When a surface Rh atom (bonded to 9 Rh, and to F of the adsorbate; level with the adsorbate-free surface's top heavy atom; one of 2 alike) beside intact adsorbed SF4 on pristine rhodium (111) substrate (surface coverage 1.01 nm⁻²) is calculated with r2SCAN on r2SCAN+rVV10 geometries, the ground-state Bader charge of Rh is 0.13 e and the Rh Bader charge (core-hole state, incl. hole charge) is -0.01 e.